DFT results

## HfLu₅N₆ in C2/m
DFT-PBEsol results
mean density of states in a window of roughly ±0.4 eV centred on EF: 0.112 states/eV per atom

## LiCdBr3 in C2/m
PET-MAD-S 1.6+D3(BJ) (machine-learned potential) results
ΔHf: -1.43 eV per atom

## Hf₄C₂AsSe in P6̄m2
PET-MAD-S 1.6 (machine-learned potential) results
atomic volume: 15.7 Å³ per atom

## InCdLiTe₂Se in P1, P1 atomic arrangement with 50% mixed pairs
DFT (r2SCAN) results
energy per atom referenced to the Cm atomic arrangement: 25.69 meV/atom

## Ta₂BaKO₆ in Fm3̄m
MACE-MPA-0 (machine-learned potential) results
Hill shear modulus: 93.18 GPa
isotropic Young's modulus in the Voigt–Reuss–Hill (VRH) scheme: 236.0 GPa
elastic tensor component C11: 326.6 GPa
elastic tensor component C12: 89.36 GPa
elastic tensor component C44: 79.23 GPa
polycrystalline Poisson's ratio ν (Hill average): 0.267

## Rb₂SBr₄ in I4/mmm, +1.5% [100]/[001] shear strain
DFT (r2SCAN) results
remark: doubtful: two programs disagree under PBEsol
hole conductivity effective mass (directional harmonic mean): 6.662 m_0

## Pb₂HfCaO₆ in P4mm
DFT-PBEsol results
atomic volume: 14.6 Å³ per atom

## CuSb2PtO6 in R3
MACE-MPA-0 (machine-learned potential) results
Hill shear modulus: 12.67 GPa
isotropic Young's modulus in the Voigt–Reuss–Hill (VRH) scheme: 34.19 GPa
elastic tensor component C11: 111.3 GPa
elastic tensor component C12: 76.10 GPa
elastic tensor component C13: 8.58 GPa
elastic tensor component C33: 31.67 GPa

## In₂Ag₄Au₃ in C2/m
DFT (r2SCAN) results
lowest zone-center optical phonon frequency (negative if imaginary): 47.06 cm-1

## Al₃AgNiCo in I4/mmm, I4/mmm atomic arrangement with 80% mixed pairs
TM results
calculated bandgap: 0.00 eV

## Au₂Pd in C2/m, uniaxial [010] strain of -3.6%, laterally clamped
EAM (force field) results
total energy per atom referenced to zero strain: 14.29 meV/atom
uniaxial stress (tension positive): -8.139 GPa

## Sn₃AlY₁₂ in P4/mmm
DFT-PBEsol results
atomic volume: 26.6 Å³ per atom

## Nb₃ZrSi₂ in Fmm2, +2% isotropic strain within the (010) plane
DFT-PBEsol results
mean density of states in a window of roughly ±0.2 eV centred on EF: 0.689 states/eV per atom
total energy per atom referenced to zero strain: 13.85 meV/atom
avg. in-plane stress (+ = tension): 6.683 GPa

## YbLa2O4I in P4/mmm
DFT (r2SCAN) results
Hill shear modulus: 27.79 GPa
isotropic Young's modulus in the Voigt–Reuss–Hill (VRH) scheme: 71.46 GPa
elastic tensor component C11: 140.6 GPa
elastic tensor component C12: 45.45 GPa
elastic tensor component C13: 26.36 GPa
elastic tensor component C33: 65.11 GPa

## Bi₂Sr₃Se₄Te₂ in R3̄m, lattice fixed to that of Sr₃Bi₂S₄Te₂
HSE06+D3(BJ) results
bulk modulus K: 67 GPa

## Pd₂Pt₂Ba₂P₃ in I4̄m2
HSE12s results
calculated bandgap: 0.00 eV